N3VW2 in No. 8, constrained to the TaW2N3 lattice by r2SCAN+D3(BJ) → average DOS within approximately ±0.2 eV of the Fermi level 0.569 states/eV per atom
Sn3Ge3SeSTe4 in Cm by DFT (PBEsol) → Hill shear modulus 25.71 GPa, Young's modulus (Voigt–Reuss–Hill average) 63.51 GPa, VRH Poisson's ratio 0.235, polycrystalline longitudinal sound velocity 3.466 km s⁻¹, aggregate shear-wave velocity VS 2.039 km s⁻¹, ΘD (elastic) 225.0 K
Ga6InP7 in No. 160 by DFT (PBEsol) → bulk modulus B 81 GPa
AuGaLaZn2 in No. 119 by SevenNet-l3i5 (machine-learned potential) → lowest ω_opt(Γ) (< 0 if imaginary) 27.88 1/cm
Au2Cu2SbSn in No. 107, +2% biaxial strain in (001), no Poisson relaxation by r2SCAN meta-GGA → mean nearest-neighbor separation 2.712 angstrom, shortest bond length from Sb to its first coordination sphere 2.820 angstrom, longest center-to-vertex distance in the Sb coordination polyhedron 3.045 angstrom
B19 TiPd in Pmma by PET-OMat-S (machine-learned potential) (remark: without LO-TO splitting) → highest Γ-point phonon frequency 231 1/cm
AlMg3Y3Zn2 in No. 189 by HSE06 hybrid DFT → mean atomic volume 23.4 Å3/atom
BiClSe in No. 59 by SevenNet-l3i5+D3(BJ) (machine-learned potential) → ΔEf -0.70 eV/atom
Ga2HgS2Se2 in No. 5, at a pressure of 3 GPa by DFT (PBEsol) → mean atomic volume 22.2 Å3/atom
BrCa2ClO2Zn in No. 107 by DFT (PBEsol) → ΔEf -2.24 eV/atom
HfSeTe in No. 156 by DFT-LDA → mean atomic volume 25.4 Å3/atom
CsRb2Au3As2 in R-3m by PET-OMAD-S+D3(BJ) (machine-learned potential) → C44 8.23 GPa, VRH Poisson's ratio 0.340, polycrystalline longitudinal sound velocity 2.327 km s⁻¹, aggregate shear-wave velocity VS 1.145 km s⁻¹, ΘD (elastic) 127.2 K